Calculated properties

With PBEsol ΔSCF on r2SCAN+rVV10 geometries, we obtain for an O atom (in CO2; bonded to C, and to Si of the surface; accepting an H bond from O) of reacted CO2 (turned into C2H3O2 (with CH3 from the slab, on Si)) on α-cristobalite SiO₂(101) surface with 2.4 OSi(CH3)3 and 2.4 OH groups per nm² (at a coverage of 0.61/nm²) (remark: not checked against measurements; one of several forms of this termination; other products may be lower) a core-level O 1s binding-energy shift (relative to O bonded to C in gaseous CO2) of -3.38 eV.